- AlVO3 (R-3), start: HSE06: spin-polarised G0W0@HSE06 (with r2SCAN+U's spin-orbit coupling added) HSE06+G0W0 band gap with spin-orbit coupling 2.87 eV, conduction band edge spin splitting (HSE06+G0W0 with SOC) 0.00 eV, separation between the CBM and the lowest empty d state in spin-orbit-corrected one-shot GW starting from HSE06 0.00 eV
- Al2VO5 (Cmcm), start: HSE06: spin-polarised G0W0@HSE06 (with r2SCAN+U's spin-orbit coupling added) HSE06+G0W0 band gap with spin-orbit coupling 2.86 eV, conduction band edge spin splitting (HSE06+G0W0 with SOC) 0.67 eV, separation between the CBM and the lowest empty d state in spin-orbit-corrected one-shot GW starting from HSE06 0.00 eV